{"compound": "V_N near the Si3N4/GaN interface on the polar faces of GaN", "system": "0.8 Å into GaN from interface 2, N-polarity (000-1) face of GaN touching Si3N4, 3 bonds to Ga and 1 to Si", "method": "HSE06", "remark": "one site in one model; a metastable level; not converged with the cell's size; this method missed its lab check; includes rebonding", "vertical charge transition level above the GaN VBM (charge 0 → -1) [eV]": 3.65, "Franck-Condon relaxation energy in charge state -1 after the vertical transition from 0 [eV]": 1.69, "mass-weighted distortion ΔQ (0/-1) [amu^½ Å]": 16.0}